Calculated properties

RPBE//rev-vdW-DF2 predicts that RuO adsorbed on Ru(10-11) (remark: the same calculation in rev-vdW-DF2 missed its lab check) has a formation energy referenced to solid Ru and gas-phase H₂O and H₂ of 0.66 eV.
HSE06 on r2SCAN geometries predicts that an O atom (bonded to 1 In and 3 Zn; 3.39 Å from the defect) at an O vacancy holding one H (charge -1; as H on metal; the missing O was bonded to 4 Zn; nearest metals Zn at 1.3 Å, Zn at 1.7 Å, Zn at 1.7 Å, Zn at 2.8 Å and In at 3.3 Å) in amorphous In-Zn mixed oxide with a molar In-to-Zn ratio of 1:3 (remark: such values missed their lab check; a learned potential made the glass; it may ionize in a larger cell; metals trap two of the electrons, and in HSE06 such forms are almost never as stable as charge +1; includes a lasting rearrangement of the glass) has a ¹⁷O QCC (C_Q) of 1.51 MHz.
r2SCAN+rVV10 on r2SCAN geometries gives one impact of a neutral 25 eV Ar atom on uncovered W(110) substrate (incident perpendicular to a 0 K slab, targeted 0.1 Å from the uppermost W atom, undeflected path passing 0.10 Å from a top W atom and 1.48 Å from one 2.1 Å below the top, at the instant of peak force on the projectile) (remark: not checked against measurements; one trajectory, not a mean) a potential energy V (zero for the slab at rest with the projectile far away) of 21.21 eV.
PBEsol on rescaled r2SCAN geometries predicts that a self-supporting film (orientation (100), thickness 1.16 nm) of iridium (Ir) [Fm3̄m, no. 225] (6 atomic layers thick, top surface covered by an ordered hydrogen overlayer at 6.7 atoms nm⁻²) (remark: this method missed its lab check on elements' work functions) has a mean work function φ (upper and lower surfaces) of 5.65 eV.
LAK on r2SCAN geometries predicts that an O atom (bonded to 3 In and 1 Zn; 3.49 Å from the defect) (the higher in coupling of 2 such) at an O vacancy (charge 0; the missing O was bonded to 1 In and 3 Zn; nearest metals Zn at 1.5 Å, Zn at 1.7 Å, Zn at 1.7 Å, Zn at 2.7 Å and In at 3.0 Å) in amorphous In-Zn mixed oxide with a molar In-to-Zn ratio of 1:1 (remark: such values missed their lab check; a learned potential made the glass; it may ionize in a larger cell; includes a lasting rearrangement of the glass; the sign means little, as η is near 1) has a ¹⁷O QCC (C_Q) of -2.57 MHz.
ωB97M-V without VV10//ωB97X-D3(BJ) predicts that gaseous LuBr2 (name: lutetium dibromide) has a μ of 2.32 D.
HSE06 on r2SCAN geometries gives an O atom (bonded to 1 In, 1 Ga and 1 Zn at 1.80 to 2.09 Å) in melt-quenched amorphous InGaZnO₄ (quench rate 3 K/ps) (defect-free quenched configuration #2) (remark: such values missed their lab check; a learned potential made the glass) a ¹⁷O QCC (C_Q) of 4.61 MHz.
DD-r2SCAN predicts that a defect pair of an aluminum vacancy defect and an oxygen vacancy defect in α-aluminum oxide [R3̄c, no. 167] (most stable configuration of each charge state) (remark: not checked against measurements) has a (+1/0) level relative to the valence band maximum of 2.30 eV, a shift per unit pressure of the (+1/0) defect level measured from the valence band edge, ET − EV of -4 meV/GPa and a d[EC − ε(+1/0)]/dP of 55 meV/GPa.